DFT results

At the r2SCAN+rVV10 level, the band of the O-H stretch of OH bonded to Si (2 modes per cell) at the reacting site after the step O-MoOCl3* + H → O-MoOCl2* + HCl (earlier: MoOCl4 binds at O-H and loses Cl as HCl) on alpha-cristobalite SiO2 (101) surface carrying 4.9 × 10¹⁴ single silanols/cm² (in-plane cell area of 1.6 nm²) (remark: not checked against measurements; the product may have lower forms) shows an absolute IR intensity A per cell (E-field perpendicular to the surface) of 35 km/mol.